| Crystal | Case | Theory | Remark | N↑ − N↓ summed over all As atoms [electrons] | N↑ − N↓ summed over all Ga atoms [electrons] | N↑ − N↓ summed over all Te atoms [electrons] |
|---|---|---|---|---|---|---|
| zinc blende gallium arsenide | defect pair of a Ga vacancy and Te replacing As, charge state 0, S = 1, approximately C_3v symmetry | r²SCAN on HSE06 geometries | the ground state is unsure; probably depends on the cell's size | 1.73 | 0.26 | 0.02 |